Computed values

formula, case, theory, remark, deformation energy of the surface [eV], deformation energy of the adsorbate [eV], interaction energy of the deformed adsorbate and surface [eV], nonlocal dispersion term of the adsorption energy [eV], zero-point energy change on adsorption [eV], highest harmonic wavenumber of the adsorbate [cm-1]
RuO4 on Si(111) whose top Si atoms each carry one Cl, molecularly adsorbed at 0.87 per nm², r2SCAN+rVV10, "at best metastable, as a reacted form is lower in r2SCAN+rVV10", 0.00, 0.00, -0.27, -0.18, 0.01, 986